Simulation summary

r2SCAN+D3(BJ) run on ZrTiSe4 in P2/m finished: density of states within about 0.4 eV of the Fermi level = 0.181 states/eV per atom
B3LYP run on In5P2AsSb2 in Cm (remark: doubtful: the k-mesh, or the interpolation on it, may be too coarse) finished: calculated widest gap near the Fermi level = 0.526 eV, calculated gap between filled and empty levels = 0.526 eV
PET-OMat-S (machine-learned potential) run on tetragonal Hf2ZrTi2N5 in I4/mmm finished: bulk modulus = 247 GPa
PBE+D3 run on orthorhombic In2GaAlAs2P2 in Pmm2 finished: volume = 24.4 Å³/atom